Computed values

HISS predicts that the P_O defect in zinc(II) oxide (overall spin moment 1 μB when the defect charge is +2, 0 μB when it is +1) (remark: one charge is never the lowest (negative U); such values missed their lab check) has a relaxation energy (charge +2, from the geometry of charge +1) of 1.01 eV, a Huang Rhys factor (charge +2, from the geometry of charge +1) of 52, an effective phonon energy (charge +2, along the +2/+1 configuration coordinate) of 16 meV, a relaxation energy (charge +1, from the geometry of charge +2) of 0.96 eV, a Huang Rhys factor (charge +1, from the geometry of charge +2) of 51 and an effective phonon energy (charge +1, along the +2/+1 configuration coordinate) of 16 meV.
HSE06 gives an As dangling bond (backed by one Al, one Ga and one In) with added O near the interface of Al₂O₃ on As-terminated In₀.₅Ga₀.₅As(001) (depth 0.8 Å in In₀.₅Ga₀.₅As from interface 2, between its lower As-terminated (001) face and Al₂O₃) (remark: one site in one model; the passivant also bonds to other atoms) a net spin moment (charge state +1) of 0.00 μB, a length of the O atom's shortest bond, to Al (charge state +1) of 1.711 Å and an intrinsic atomic orbital (IAO) charge of the O atom (charge state +1) of -0.84 e.
RPBE predicts that Ga at the (11-21)[1-100] symmetric tilt grain boundary in hcp Ru (one solute atom per 0.84 nm²) (remark: the same calculation in r2SCAN missed its lab check) has a segregation energy from a substitutional site in bulk Ru (negative if bound) (most stable site) of -0.58 eV.
rev-vdW-DF2//r2SCAN+rVV10 gives the reaction O-H* + O-Ti(OMe)3* → (O)2Ti(OMe)2* + MeOH (later ligand exchange; following O-H* + Ti(OMe)4 → O-Ti(OMe)3* + MeOH; the grafted Ti is bonded to one O and one OH of the surface) on hydroxylated anatase TiO₂(001), OH_t density = 4.7 nm⁻² (t = terminal) (1.28 nm² slab cell) (remark: not checked against measurements; may be largely strain; other bonds change too) a reaction energy (to the separated products) of 1.10 eV and a desorption energy of the gaseous product of 0.44 eV.
HISS + one-dimensional multiphonon theory with HSE06 coupling gives C on O's site next to interstitial H in bixbyite In2O3 (Ia-3) (net spin 1 μB at charge 0 and 0 μB at charge -1) (remark: one charge is never the lowest (negative U); the carrier changes its orbital on the way; the host also self-traps holes; from an extrapolated curve; other routes probably dominate; such values missed their lab check badly, and real capture can be far faster) a direct multiphonon capture cross-section at 300 K (hole capture at charge -1) of 1.2e-22 cm².
DD-r2SCAN predicts that the Va_Si–Zr_Si complex in alpha-quartz silicon dioxide (No. 154) (overall spin moment 1 μB when the defect charge is +1, 0 μB when it is 0) (remark: such values missed their lab check) has a relaxation energy (charge +1, from the geometry of charge 0) of 1.93 eV, a Huang Rhys factor (charge +1, from the geometry of charge 0) of 73, an effective phonon energy (charge +1, along the +1/0 configuration coordinate) of 23 meV, a relaxation energy (charge 0, from the geometry of charge +1) of 2.13 eV, a Huang Rhys factor (charge 0, from the geometry of charge +1) of 57 and an effective phonon energy (charge 0, along the +1/0 configuration coordinate) of 33 meV.
binary-encounter-Bethe (BEB) theory on G0W0 levels//ωB97X-D3(BJ) predicts that gaseous InH2(OiPr) (name: dihydrido(isopropoxo)indium) (remark: not checked against measurements) has a total electron-impact ionization cross section at 10 eV of 0.0438 Å², a total electron-impact ionization cross section at 12 eV of 0.559 Å², a total electron-impact ionization cross section at 15 eV of 2.21 Å², a total electron-impact ionization cross section at 20 eV of 5.72 Å², a total electron-impact ionization cross section at 30 eV of 10.7 Å² and a total electron-impact ionization cross section at 50 eV of 14.9 Å².
RPBE//r2SCAN+rVV10 gives the etch step *Ru + *OH + HF(g) → *Ru-F + H2O(g) (HF turning OH into H2O; once the site has reacted with 1 HF) on clean RuO₂(110) surface (lateral cell area of 1.18 nm²) (remark: not checked against measurements; a better way to the gas may need less; its electronic state is in doubt; no saddle was found; r2SCAN+rVV10's magnetism here may be an artefact; the barrier from the intact adsorbed state is unknown) an overall barrier (largest rise from any state to a later one, desorption included) of 1.42 eV.
PBE0-D3(BJ) on r2SCAN+rVV10 geometries gives the reaction Si-O + CH3OH → Si-OCH3 + H-O of one molecule with one Si-O bond in organosilicate glass (SiCOH) with CH3/Si = 1 (Si₂₂C₂₂O₃₃H₆₆ model) (one bond selected for low E_TS, r = 1.63 Å, θ(Si–O–Si) = 132°, nearest neighbors of attacked Si: 3 O and 1 C, of leaving O: 2 Si) (remark: not checked against measurements; the glass is a bond-switching model) an energy of the molecule beside the bond before it reacts (relative to the free gas and the empty glass) of -0.49 eV.
rev-vdW-DF2 gives the reaction Hf(MeCp)(NH3)* → Hf(MeCp)* + NH3* on Hf/N-terminated HfN(100) (remark: this method puts whole depositions too far uphill) a reaction energy (each species adsorbed separately) of -0.24 eV.
harmonic transition-state theory on rev-vdW-DF2 predicts that Rh(Me-amd)(CO)₂* → Rh(CH₃NC(CH₃)NCH₂)(CO)₂* + H* on Rh(111) with 10.2 Si nm⁻² preadsorbed (1.57 nm² cell, Me-amd: N,N'-dimethylacetamidinate) (remark: this method missed its lab check on clean surfaces' barriers; may be too fast, as any rise to the separated fragments isn't counted) has a log10 of the reaction probability per collision from the gas (300 °C) of 0.0.
HSE06 ΔSCF predicts that an N atom (bonded to 3 Si at 1.68 to 1.86 Å; 2.9 Å from the defect's centre; 6.3 Å into the amorphous Si3N4 from the other interface) at an N vacancy (charge -3; 6.2 Å into the amorphous Si3N4 from the interface) in a stack of SiO₂/Si₃N₄ stack (remark: atoms' shifts narrowly missed their lab check; one small model of the interface; not converged with the cell's size) has a core-level N 1s binding-energy shift (relative to the same atom without the defect) of -2.57 eV.